Formula	Symmetry	Theory	Result
AgNbMoO6	P-31c	r²SCAN	gap slope with pressure -44.8 meV/GPa; calculated gap slope with log volume 2.89 eV; calculated least direct gap slope with log volume 2.55 eV; hydrostatic bulk modulus 64.6 GPa
orthorhombic ZnSeO4 (zinc selenate)	Cmcm, #63	r2SCAN + spin-orbit coupling	valence spin splitting 0.00 meV; valence spin splitting coefficient α 0.00 eV Å; conduction spin splitting 0.00 meV; conduction spin splitting coefficient α 0.00 eV Å